First-principles data

r²SCAN predicts that ZrCu2Ga3 (Cmmm) has an electron occupation of the 4d subshell per zirconium atom of 3.4, an occupied Zr 4d band centre relative to E_F of -2.25 eV, an electron occupation of the 3d subshell per copper atom of 9.7, an occupied Cu 3d band centre relative to E_F of -3.26 eV, an electron occupation of the 4s subshell per gallium atom of 1.1 and an occupied Ga 4s band centre relative to E_F of -6.69 eV.

r²SCAN gives Sc5Zn4Ga intermetallic (P4/mmm) an electron occupation of the 3d subshell per scandium atom of 2.1, an occupied Sc 3d band centre relative to E_F of -1.62 eV, an electron occupation of the 3d subshell per zinc atom of 9.9, an occupied Zn 3d band centre relative to E_F of -7.27 eV, an electron occupation of the 4s subshell per gallium atom of 1.3 and an occupied Ga 4s band centre relative to E_F of -6.59 eV.

r²SCAN predicts that Y2CrPt3Ge4 (yttrium chromium platinum germanide) (P-4m2) has an electron occupation of the 4s subshell per germanium atom of 1.4, an occupied Ge 4s band centre relative to E_F of -9.30 eV, an electron occupation of the 4p subshell per germanium atom of 3.0 and an occupied Ge 4p band centre relative to E_F of -3.88 eV.

r²SCAN predicts that Ca16Mg12Ga intermetallic (Cm) has an electron occupation of the 4s subshell per gallium atom of 1.8, an occupied Ga 4s band centre relative to E_F of -5.74 eV, an electron occupation of the 4p subshell per gallium atom of 3.8 and an occupied Ga 4p band centre relative to E_F of -1.42 eV.

r2SCAN+U gives K2LaPuO6 (Fm-3m) an electron occupation of the 6d subshell per plutonium atom of 1.7, a mean energy of the filled plutonium 6d states measured from the valence band edge of -2.86 eV, an electron occupation of the 5f subshell per plutonium atom of 4.7, a mean energy of the filled plutonium 5f states measured from the valence band edge of -1.68 eV, an electron occupation of the 2p subshell per oxygen atom of 4.6 and a mean energy of the filled oxygen 2p states measured from the valence band edge of -1.65 eV.

r²SCAN gives PdPt4Ag4 (I4/mmm) an electron occupation of the 4d subshell per palladium atom of 9.4, an occupied Pd 4d band centre relative to E_F of -2.06 eV, an electron occupation of the 5d subshell per platinum atom of 9.1, an occupied Pt 5d band centre relative to E_F of -2.64 eV, an electron occupation of the 4d subshell per silver atom of 9.8 and an occupied Ag 4d band centre relative to E_F of -4.28 eV.

r²SCAN gives Cs2RbAl3F12 (R-3m) an electron occupation of the 5p subshell per cesium atom of 5.9, a mean energy of the filled cesium 5p states measured from the valence band edge of -4.31 eV, an electron occupation of the 4p subshell per rubidium atom of 6.0, a mean energy of the filled rubidium 4p states measured from the valence band edge of -6.32 eV, an electron occupation of the 3p subshell per aluminum atom of 0.5 and a mean energy of the filled aluminum 3p states measured from the valence band edge of -3.50 eV.

r2SCAN+rVV10 gives CoCrS2 (cobalt chromium sulfide) (P-4m2) an electron occupation of the 3d subshell per cobalt atom of 7.7, an occupied Co 3d band centre relative to E_F of -2.35 eV, an electron occupation of the 3d subshell per chromium atom of 5.0, an occupied Cr 3d band centre relative to E_F of -2.67 eV, an electron occupation of the 3p subshell per sulfur atom of 4.6 and an occupied S 3p band centre relative to E_F of -4.58 eV.

r²SCAN predicts that NaBiW2O8 (I-4) has an electron occupation of the 2p subshell per oxygen atom of 4.8 and a mean energy of the filled oxygen 2p states measured from the valence band edge of -2.62 eV.

r²SCAN predicts that TiPd5Au6 intermetallic (Cmmm) has an electron occupation of the 3d subshell per titanium atom of 2.7, an occupied Ti 3d band centre relative to E_F of -2.74 eV, an electron occupation of the 4d subshell per palladium atom of 9.4, an occupied Pd 4d band centre relative to E_F of -2.46 eV, an electron occupation of the 5d subshell per gold atom of 9.7 and an occupied Au 5d band centre relative to E_F of -4.60 eV.

r2SCAN+rVV10 predicts that Rb2HgZn2Br6 (rubidium mercury zinc bromide) (P-1) has an electron occupation of the 4p subshell per bromine atom of 5.7 and a mean energy of the filled bromine 4p states measured from the valence band edge of -1.94 eV.

r²SCAN gives MgTa2Co3Sb3 (magnesium tantalum cobalt antimonide) (Cc) an electron occupation of the 5p subshell per antimony atom of 3.8 and a mean energy of the filled antimony 5p states measured from the valence band edge of -3.76 eV.

r²SCAN gives Ba4Nb4O11 (barium niobium oxide) (Cmmm) an electron occupation of the 5p subshell per barium atom of 5.9, an occupied Ba 5p band centre relative to E_F of -13.82 eV, an electron occupation of the 4d subshell per niobium atom of 3.0, an occupied Nb 4d band centre relative to E_F of -4.52 eV, an electron occupation of the 2p subshell per oxygen atom of 5.0 and an occupied O 2p band centre relative to E_F of -5.63 eV.

r²SCAN predicts that Hf5C4O (C2/m) has an electron occupation of the 5d subshell per hafnium atom of 2.6, an occupied Hf 5d band centre relative to E_F of -4.32 eV, an electron occupation of the 2p subshell per carbon atom of 3.4, an occupied C 2p band centre relative to E_F of -3.64 eV, an electron occupation of the 2p subshell per oxygen atom of 4.9 and an occupied O 2p band centre relative to E_F of -6.85 eV.

r²SCAN predicts that TlEuMnS3 (thallium europium manganese sulfide) (P21/m) has an electron occupation of the 3d subshell per manganese atom of 5.3, an occupied Mn 3d band centre relative to E_F of -3.42 eV, an electron occupation of the 3p subshell per sulfur atom of 4.7 and an occupied S 3p band centre relative to E_F of -2.98 eV.

r²SCAN gives AuIn3Sn2S8 (gold indium tin sulfide) (R3m) an electron occupation of the 5d subshell per gold atom of 9.7, an occupied Au 5d band centre relative to E_F of -3.56 eV, an electron occupation of the 5s subshell per indium atom of 0.9, an occupied In 5s band centre relative to E_F of -7.00 eV, an electron occupation of the 5p subshell per indium atom of 1.5 and an electron occupation of the 5s subshell per tin atom of 1.5.